[r²SCAN] ZnGdPO [R-3m, #166]: E_f = -2.05 eV atom⁻¹
[HSE06] KAgCO3 [Ibca]: ion-clamped dielectric constant = 3.05, index of refraction (n) = 1.75, double refraction = 0.026, sub-bandgap reflectance = 0.074, αel = 8.33 Å³ per formula unit
[r²SCAN] SnRh2BaAs [I4mm, #107]: calculated band-gap energy (incl. SOC) = 0.00 eV
[HSE06 + SOC] AlSiSe [R-3m, #166]: carrier concentration n = p in the undoped material at 900 K = 2.1e+15 per cm³
[r2SCAN + SOC] AgBS2 [R3c, #161], conduction electrons: thermopower at room temperature for a doping level of 1e+18 cm⁻³ = -663 uV/K, thermopower at room temperature for a doping level of 1e+19 cm⁻³ = -465 uV/K, thermopower at room temperature for a doping level of 1e+20 cm⁻³ = -270 uV/K, thermopower at room temperature for a doping level of 1e+21 cm⁻³ = -97 uV/K
[r2SCAN+rVV10] Li3TeO4H [P21/m, #11]: per-axis rms displacement of Li atoms from equilibrium at 298 K = 0.121 Å, per-axis rms displacement of H atoms from equilibrium at 298 K = 0.186 Å, per-axis rms displacement of Te atoms from equilibrium at 298 K = 0.095 Å, per-axis rms displacement of O atoms from equilibrium at 298 K = 0.114 Å
[HSE06 + SOC] PtSe [P42/mmc, #131], conduction electrons: highest power factor normalised by the relaxation time at room temperature with a Seebeck coefficient of magnitude no less than 100 microvolts per K = 4.0 ×10¹⁰ W/(m K² s), highest power factor normalised by the relaxation time at 600 K with a Seebeck coefficient of magnitude no less than 100 microvolts per K = 27 ×10¹⁰ W/(m K² s)
[r2SCAN + SOC] SnCu2SeS2 [Cmc21, #36], hole carriers (remark: The undoped crystal's own electrons and holes change the coefficient by 10 μV/K or more up to 10¹⁹ per cm³ at 300 K, up to 10²⁰ at 600 K and up to 10²⁰ at 900 K, and the second set's often at heavier doping and lower temperature too. Those values, of which some even have their sign reversed, hang on the gap, and on giving electrons and holes the same relaxation time. r2SCAN usually makes a gap too narrow. HSE06 gives these bands a gap of 0.60 eV): thermopower at 900 K for a doping level of 1e+18 cm⁻³ = -61 uV/K, thermopower at 900 K for a doping level of 1e+19 cm⁻³ = -44 uV/K, thermopower at 900 K for a doping level of 1e+20 cm⁻³ = 113 uV/K, thermopower at 900 K for a doping level of 1e+21 cm⁻³ = 155 uV/K